Q: What does HSE06 give for tetragonal SrGeO4H2 (I-42d, No. 122)?
A: The ΔHf is -1.88 eV/atom.

Q: What does r2SCAN+rVV10 give for cubic GaSc3O (Pm-3m, No. 221)?
A: The shear modulus G is 76 GPa and the Young's modulus (Y) is 187 GPa.